{"formula": "tetragonal Co4Hf5Mn", "sg": "P4/mmm", "xc": "r²SCAN", "D(E) averaged from about 0.2 eV below to about 0.2 eV above EF [states/eV per atom]": 0.469, "spin polarization near the Fermi level [%]": 59.23, "maximum local spin moment [μ_B]": 1.377}
{"formula": "hexagonal HLaSe", "sg": "P-6m2", "xc": "r²SCAN", "electron effective mass m* [m0]": 0.37}